isolated Ru adatom on Cu(110) under 3% biaxial tensile strain by r2SCAN+rVV10 (remark: the adatom is metastable, as it's lower once it enters or rearranges the surface) -> d_min(adatom–Cu) at the lowest-energy adsorption site 2.41 angstrom, zad − z_top(clean) at the lowest-energy site 1.17 angstrom, Bader partial charge at the energetically preferred site -0.03 e, adatom spin moment magnitude (Hirshfeld) at the preferred adsorption site 2.27 Bohr magnetons